Calculated properties

OH-terminated amorphous SiO<sub>2</sub> (4.1 OH nm⁻²), etch step (*O)Si(OH)3 + H2O(g) → *OH + Si(OH)4(g) (H2O breaking the last Si-O back bond; once the site has reacted with 2 H2O), initial coordination shell of the reacting Si: 4 O at 1.61, 1.61, 1.63 and 1.65 Å, scissile bond 1.63 Å, supercell area 1.45 nm²
functional: r²SCAN+rVV10
remark: one patch of a glass that a learned potential made; one site of one small amorphous model; the surface is metastable, as it has a lower form
newly formed O–H bond distance in the product state: 0.96 Å